First-principles data

| Compound | Space group | Case | Theory | Transition level above valence band (+2/+1) [eV] | Transition level below conduction band (+2/+1) [eV] | Transition level above valence band (+1/0) [eV] | Transition level below conduction band (+1/0) [eV] | Transition level above valence band (0/-2) [eV] | Transition level below conduction band (0/-2) [eV] |
|---|---|---|---|---|---|---|---|---|---|
| HgCd3Te4 | P-4m2 | Te on Cd's site, site 2f at 0.5 0.5 0.25 | HSE06 hybrid DFT | 0.26 | 0.86 | 0.32 | 0.79 | 1.10 | 0.01 |